NdPmSe₄Tl₂ (space group P2/m, No. 10) by hybrid DFT (HSE06) (remark: 4f levels left out) → computed band gap 1.63 eV
PbSe₃ (space group P2₁/m, No. 11) by r2SCAN+rVV10 → shear modulus 11.4 GPa, Young's modulus 28.6 GPa, Poisson ratio 0.26, density 6.25 g/cm³, hydrostatic bulk modulus 18.2 GPa, universal anisotropy index 3.9
Hf₂Na₂Te₆U (space group C2/m, No. 12) by r2SCAN+rVV10 → nearest neighbours (Hf–Te) 2.91 Å, nearest neighbours (U–Te) 3.10 Å, nearest neighbours (Na–Te) 3.14 Å
C12H26Cl4N2O2Pt (space group P-1) by r2SCAN+rVV10 → electron mass (along b) 0.81 m_e